We ran r²SCAN ΔSCF on r²SCAN+rVV10 geometries on a surface Cu atom (bonded to 9 Cu, and to O of the adsorbate; 0.1 Å above the adsorbate-free surface's top heavy atom) beside intact adsorbed tBuOH on Cu(111) (clean surface) (coverage 1.14 per nm²) (remark: its lab check passed, but had no case like this) and found that its core-level Cu 2p3/2 binding energy (from the Fermi level, calibrated to one measured line) is 932.43 eV, its core-level Cu 2p3/2 binding-energy shift (relative to the substrate's own line) is -0.37 eV, its initial-state part of the Cu 2p3/2 shift (relative to the substrate's own line) is -0.39 eV and its final-state (screening) part of the Cu 2p3/2 shift (relative to the substrate's own line) is 0.02 eV. When a surface Cu atom (bonded to O, and to F of the adsorbate; 1.1 Å below the adsorbate-free surface's top heavy atom; one of 4 alike) beside reacted NF3 (split into NO (with O from the slab, with no bond to the surface) and 3 × F (on Cu)) on bare Cu2O(111) (coverage 0.81 per nm²) is calculated with r²SCAN ΔSCF on r²SCAN+rVV10 geometries (remark: its lab check passed, but had no case like this; another termination may be more stable; the surface is metastable, as it has a lower form; includes a rearrangement of the slab; its calibration, in a metal, may not carry over; other products may be lower; less sure, as electrons probably drifted into a level that the hole pulls down; less sure for a transition metal in a compound), the core-level Cu 2p3/2 binding energy (from the vacuum level of the adsorbate-free surface, calibrated to one measured line) is 936.73 eV.